gaseous ZrCl2Br2, name: dibromodichlorozirconium; G0W0@ωB97X-D3(BJ)//ωB97X-D3(BJ) (remark: not checked against measurements); binding energy of occupied level 1 (counted from the highest, with levels of like energy grouped): 11.3 eV; binding energy of occupied level 2 (counted from the highest, with levels of like energy grouped): 11.5 eV; binding energy of occupied level 3 (counted from the highest, with levels of like energy grouped): 11.9 eV; binding energy of occupied level 4 (counted from the highest, with levels of like energy grouped): 12.3 eV; binding energy of occupied level 5 (counted from the highest, with levels of like energy grouped): 12.3 eV; binding energy of occupied level 6 (counted from the highest, with levels of like energy grouped): 12.7 eV
NH3* dissociation to NH2* and H* on the Ir(111) surface at a Cp precoverage of 1.2 nm⁻², surface cell area 1.61 nm²; harmonic transition-state theory on rev-vdW-DF2 (remark: this method missed its lab check on clean surfaces' barriers; any barrier to entering the layer is left out); log10 of the reaction probability per collision from the gas (300 °C, if the layer doesn't block it): -3.8
amorphous ternary oxide containing indium and zinc in a mole ratio of 1 to 2, O atom (bonded to 2 In and 2 Zn; 3.73 Å from the defect) at an O vacancy (charge +2; the missing O was bonded to 1 In and 3 Zn; nearest metals Zn at 2.3 Å, In at 2.4 Å, Zn at 2.8 Å, Zn at 2.9 Å and Zn at 3.0 Å); DFT-r2SCAN (remark: such values missed their lab check; a learned potential made the glass); quadrupole coupling C_Q of ¹⁷O: 2.68 MHz; field-gradient asymmetry η: 0.34
HfZrO4 (HZO) (Pc), Ti replacing Hf next to H in an interstitial position, polar orthorhombic phase, Hf and Zr in alternate (001) planes, charge 0, spin 1/2, about C1 symmetry, nucleus: Ti with 7 O at 2.08 to 2.36 Å and 1 H at 2.30 Å, part of the defect and with the most spin; r²SCAN on HSE06 geometries (remark: transition-metal guests' couplings missed their lab check; the orbital term is left out, and may be large; in a test radical the isotropic part was over 25% off the all-electron value); axial ⁴⁷Ti hyperfine coupling b (A∥ = a + 2b): 16.4 MHz
W2N (I41/amd), free-standing 0.55 nm diameter [110] nanowire, 12 atoms per repeat, as W8N4; PBEsol + non-self-consistent spin-orbit coupling on rescaled r²SCAN geometries (remark: partly reconstructed from the ideal cut; functionals differ widely on its moments; its moments gain little, and may vanish with more k-points; run without spin, though it may be magnetic); density of states at the Fermi level: 0.862 states/(eV atom)
amorphous Al2O3 between W(110) electrodes with 6.2 more O per nm², O atom (bonded to 2 Al at 1.84 to 1.88 Å and 2 W at 2.14 to 2.23 Å; 2.8 Å from the defect's centre; 1.7 Å into the amorphous Al2O3 from the electrode's outer plane) at H on O's site (1.5 Å into the amorphous Al2O3 from the electrode's outer plane) in a stack; r²SCAN ΔSCF (remark: atoms' shifts narrowly missed their lab check; one small model of the interface; the stack has a lower, rebuilt form; includes a wider rearrangement of the stack; atoms move off their sites); core-level O 1s binding-energy shift (relative to the same atom without the defect): 0.74 eV
Cl-covered Au(100) at a coverage of 3.0 Cl atoms/nm², starting from the clean surface, removal of one surface atom as AuCl(g), 1.34 nm² surface cell; r²SCAN+rVV10 (remark: not checked against measurements; an upper bound); removal energy (at the easiest site found, with any ligands taken from the surface): 3.94 eV
Sc migration along the Σ5 (310)[001] symmetric tilt grain boundary in fcc Rh; DFT-PBEsol (remark: the same calculation in r2SCAN missed its lab check; may depend on the cell's width); migration barrier of the Sc interstitial or interstitialcy (along [001]): 1.25 eV; migration barrier of the Sc interstitial or interstitialcy (along [1-30]): 1.53 eV
amorphous ternary oxide containing indium and gallium in a mole ratio of 1 to 5, O atom (neighbours Ga at 1.82 Å (which has 5 O), Ga at 2.07 Å (6 O), In at 2.08 Å (5 O)), defect-free, melt-quenched sample 1, broadened by 1 eV, energy scale aligned to the experimental peak of ZnO; r²SCAN with half a core hole (remark: not checked against measurements; a learned potential made the glass); peak cross-section of the O K-edge absorption (1st of 2 peaks): 0.79 Mb; peak cross-section of the O K-edge absorption (2nd of 2 peaks): 1.23 Mb
amorphous ternary oxide containing indium and gallium in a mole ratio of 2 to 1, O atom (bonded to 2 In and 2 Ga; to 1 In and 2 Ga without the defect; 3.30 Å from the defect) at an O vacancy with one H 2.8 Å away (charge -1; as H on metal; the missing O was bonded to 2 In and 2 Ga; the metals nearest to the vacant site are In at 1.8 Å, Ga at 1.9 Å, In at 2.2 Å, Ga at 2.5 Å and Ga at 3.6 Å); DFT-r2SCAN (remark: such values missed their lab check; a learned potential made the glass; metals trap two of the electrons, and in HSE06 such forms are almost never as stable as charge +1; includes a lasting rearrangement of the glass); quadrupole coupling C_Q of ¹⁷O: 1.91 MHz; field-gradient asymmetry η: 0.61
grain-boundary C in fcc Ag, S11 (113)[1-10] symmetric tilt boundary, most energetically favourable site, 1 impurity atom per 0.70 nm²; DFT-r2SCAN; shortest C-Ag distance from the solute: 2.26 Å; Bader charge of the C solute: -0.77 e; Voronoi volume of the C solute: 11.2 Å³
Cu2Al3 (P-3m1), C at a vacancy of Cu near Cu on Al's site, in place of one Al atom on the 2d site; DFT-r2SCAN (remark: may depend on the cell's size); distance from the C defect atom to the nearest Cu site of the perfect lattice: 0.97 Å
N adatom on single-layer 1T-ZrS2; r²SCAN+rVV10 (remark: the adatom is metastable, as it's lower once it enters or rearranges the surface); distance to the nearest S atom (at its lowest site): 1.64 Å; height above the clean surface's outermost atom (at its lowest site): 0.86 Å; Bader charge (at its lowest site): -1.00 e; magnitude of its Hirshfeld spin moment (at its lowest site): 0.56 μB
gas-phase reaction WO2Cl2 + HBr → WO2BrCl + HCl; CCSD(T)//ωB97X-D3(BJ) (remark: the same calculation in ωB97M-V missed its lab check on transition metals' reaction enthalpies); reaction enthalpy at 298 K: -5.0 kJ/mol
MgZn3Se4 (P-43m), interstitial Ta, an ordered alloy; G₀W₀@r²SCAN + r²SCAN relaxation energies (remark: a lower state may be missing; spin-orbit coupling matters here, and is left out; less sure for a partly filled d or f shell; a charge may not be stable; an unsure finite-size correction; the host's gap may be too narrow; not converged with the cell's size; not checked against measurements); transition level above valence band (+5/+4): 0.32 eV
monoclinic zirconia, Ge replacing Zr next to Nb replacing Zr, charge -2, spin 1/2, about C1 symmetry, nucleus: Zr with 7 O at 2.05 to 2.28 Å, 3.42 Å from the atom with the most spin; PBEsol on HSE06 geometries (remark: hardly checked against measurements for such a metal; the isotropic part is numerically unsure by about 3 MHz; the isotropic part lacks core polarization); isotropic ⁹¹Zr hyperfine coupling a: -13.7 MHz
amorphous InGaZnO_x (In/Ga/Zn molar ratio 4/1/1), O atom (bonded to 3 In and 1 Ga; 3.53 Å from the defect) at an O vacancy (charge 0; the missing O was bonded to 3 In and 2 Zn; nearest metals In at 1.5 Å, In at 2.3 Å, In at 2.4 Å, Zn at 2.4 Å and Zn at 2.5 Å); DFT-r2SCAN (remark: such values missed their lab check; a learned potential made the glass); quadrupole coupling C_Q of ¹⁷O: -2.94 MHz; field-gradient asymmetry η: 0.33
β-silicon nitride (P63/m), C replacing Si next to Hf replacing Si, total magnetic moment 1 μB for q = +1 and 0 μB for q = 0, metastable configuration at q = +1; DFT-HSE06 (remark: such energies were too low in their lab check); vertical emission energy if radiative (electron capture at charge +1): 4.68 eV; vertical photoionization energy (hole release from charge +1): 1.09 eV
gaseous triplet CuH(SiHCl2)Cp; ωB97X-D3(BJ) (remark: a species has a lower, rearranged form; a species is a high-lying triplet, not what would really form); dipole moment: 5.56 D
SnO2 (P42/mnm) doped on the Sn site at an atomic ratio Mn/(Mn+Sn) of 4.17% (1.1×10²¹ cm⁻³), periodic charge-neutral doping, pristine r2SCAN lattice constants, SOC not included; LAK on r²SCAN geometries (remark: not checked against measurements); mean energy of the lowest minority-spin Mn d level in the conduction band (above the valence band edge): 2.71 eV; bottom of the lowest minority-spin Mn d level in the conduction band (above the valence band edge): 2.69 eV; top of the lowest minority-spin Mn d level in the conduction band (above the valence band edge): 2.73 eV; filling of the lowest minority-spin Mn d level in the conduction band: 0.0 %; share on Mn of the lowest minority-spin Mn d level in the conduction band: 87 %
otherwise clean GaSb(110) surface, reaction CH3* → CH2* + H* (decomposition of an adsorbed fragment; the group's H moves to a surface Ga atom that is two bonds from its site, and its C atom bonds to a surface Sb atom that is bonded to its site) at two bonded surface atoms (Ga-CH3 and Sb-H), 1.58 nm² surface cell; r²SCAN+rVV10; zero-point correction to the reaction energy: -0.09 eV
aqueous HF–H3O⁺ etching of the Si-O bond of SiF2-O in the ring cluster SiF2O(SiH2O) (model of strained SiO2), microsolvated by 3 additional H2O, c(preassociated etchant) = 1 mol/L, associative path; ωB97M-V/SMD//B3LYP-D4 (remark: this method missed its lab check; rough, as its top isn't a saddle); gas-phase electronic part of the Gibbs energy barrier at 25 °C: -61.7 kJ/mol; continuum solvation part of the Gibbs energy barrier at 25 °C: 40.0 kJ/mol; zero-point part of the Gibbs energy barrier at 25 °C: 7.9 kJ/mol; thermal enthalpy part of the Gibbs energy barrier at 25 °C: 4.2 kJ/mol; entropic (-TΔS) part of the Gibbs energy barrier at 25 °C: 42.8 kJ/mol
amorphous InGaZnO_x (In/Ga/Zn molar ratio 2/1/3), In atom (bonded to 6 O; 3.84 Å from the defect) at interstitial H (charge +1; as a hydroxyl; nearest metals In at 2.5 Å, Zn at 2.6 Å, In at 2.6 Å, Zn at 2.7 Å and Zn at 2.8 Å); LAK on r²SCAN geometries (remark: such values missed their lab check, which had only other elements; a learned potential made the glass); quadrupole coupling C_Q of ¹¹⁵In: 186 MHz
α-quartz SiO2(0001) with 9.7 geminal silanols per nm², after 9.7 exchanges per nm² of OH for F, one impact of a neutral 25 eV Ar atom, incident along the normal, on a line that passes 1.19 Å from F 1.3 Å above the top and 1.39 Å from Si at the top, slab at 0 K, at the moment of the greatest force on the projectile; RPBE on r²SCAN geometries (remark: not checked against measurements; one trajectory, not a mean); potential energy (relative to the slab at rest and the projectile far away): 5.47 eV
InAs (F-43m), in shear on (001) along [100], other stresses relaxed; DFT-PBEsol; true shear stress (at 1.4% shear strain): 0.50 GPa; true shear stress (at 3.5% shear strain): 1.25 GPa; true shear stress (at 7% shear strain): 2.49 GPa; true shear stress (at 10.5% shear strain): 3.70 GPa; true shear stress (at 14% shear strain): 4.82 GPa; true shear stress (at 17.5% shear strain): 5.82 GPa
cuprite cuprous oxide, Cl replacing O next to a vacancy on the Cu sublattice, defect charge of 0; DFT-r2SCAN; Bader charge of O (one atom 2.3 Å from the defect's centre): -1.05 e; Bader charge of Cu (mean over 3 atoms 2.5 Å from the defect's centre): 0.50 e; Bader charge of Cu (mean over 6 atoms 3.2 Å from the defect's centre): 0.57 e; Bader charge of Cu (mean over 2 atoms 3.4 Å from the defect's centre): 0.54 e; Bader charge of O (mean over 2 atoms 3.4 Å from the defect's centre): -1.10 e; Bader charge of Cu (one atom 3.5 Å from the defect's centre): 0.54 e
reaction HI* → H* + I* on Al/Ir-terminated IrAl(110) precovered with 4.9 I per nm², surface cell area 1.02 nm²; r²SCAN+rVV10//rev-vdW-DF2 (remark: the same calculation in rev-vdW-DF2 missed its lab check on clean surfaces' barriers); activation barrier from the adsorbed reactant: 0.18 eV; reverse activation barrier from the separately adsorbed products: 1.17 eV
amorphous In-Ga-Zn oxide (In:Ga:Zn = 2:3:1), O atom (bonded to 1 In, 2 Ga and 1 Zn; 3.07 Å from the defect) at an O vacancy holding two H (charge +2; as one H on metal and a hydroxyl; the missing O was bonded to 1 In and 2 Ga; nearest metals Ga at 1.9 Å, In at 1.9 Å, Ga at 3.1 Å, Ga at 3.2 Å and Ga at 3.6 Å); HSE06 on r²SCAN geometries (remark: such values missed their lab check; a learned potential made the glass; includes a lasting rearrangement of the glass); quadrupole coupling C_Q of ¹⁷O: 3.80 MHz
amorphous Si2N2O with 1.7 NH2, 3.4 OH and 3.4 NH per nm², etch step (*N)(*O)2Si(NH2) + H2O(g) → (*N)(*O)Si(NH2)(OH) + *OH (H2O breaking the Si-O back bond), at the Si that starts bonded to O at 1.63, O at 1.64, N at 1.71 and N at 1.72 Å, whose 1.63 Å bond breaks, 1.18 nm² cell; transition-state theory on HSE06-D3(BJ)//r²SCAN+rVV10 (remark: r2SCAN+rVV10 missed its lab check on barriers; a higher saddle may lie on the way; its edge-sharing tetrahedra may be unusually reactive; one patch of a glass that a learned potential made; one site of one small amorphous model; the surface is metastable, as it has a lower form); log10 of the rate of crossing the barrier in s⁻¹ (from the gas at 1 Torr, per free site, 250 °C): -5.8; log10 of the rate of crossing the barrier in s⁻¹ (from the gas at 1 Torr, per free site, 600 °C): -2.7; log10 of the rate constant of crossing the barrier in s⁻¹ (from the adsorbed state, 25 °C): -13.9; log10 of the rate constant of crossing the barrier in s⁻¹ (from the adsorbed state, 250 °C): -2.6; log10 of the rate constant of crossing the barrier in s⁻¹ (from the adsorbed state, 600 °C): 3.4
single cobalt solute atom on a substitutional site 0.3 Å below the (10-11) surface of ruthenium; BEEF-vdW on rescaled rev-vdW-DF2 geometries (remark: the same calculation in rev-vdW-DF2 missed its lab check on pure metals; reference state: a lower magnetic state may have been missed); segregation energy (from the like site 4.4 Å deep, negative if this site is favored): -0.32 eV
Si0.5Ge0.5(001) channel strained to Si with HfO2/SiO2 as gate dielectric, O atom (bonded to 1 Si at 1.60 Å and 2 Hf at 2.09 to 2.23 Å; 0.1 Å into the amorphous HfO2 from the SiO2/HfO2 interface nearest the channel's lower face) in a stack; PBEsol ΔSCF on HSE06 geometries (remark: atoms' shifts narrowly missed their lab check; one small model of the interface; the alloy is an ordered stand-in; includes this model's interface dipole); core-level O 1s binding-energy shift (relative to the mean line inside the amorphous SiO2 on the channel's upper face): -0.56 eV; initial-state part of the O 1s shift (relative to the mean line inside the amorphous SiO2 on the channel's upper face): -0.01 eV; final-state (screening) part of the O 1s shift (relative to the mean line inside the amorphous SiO2 on the channel's upper face): -0.55 eV
w-aluminum nitride, native N interstitial, M_tot = 1 μ_B at q = +2, M_tot = 2 μ_B at q = +1; DD-r²SCAN; mass-weighted displacement ΔQ between the charge states (+2/+1): 2.50 amu^½ Å; largest displacement of an atom between the charge states (+2/+1): 0.35 Å